Computed values

At the r2SCAN, harmonic level, LiRh₃₁ (Pm3̄m) (element: Li) shows an RMS displacement of Li along one axis at 298 K (r2SCAN) of 0.096 Å.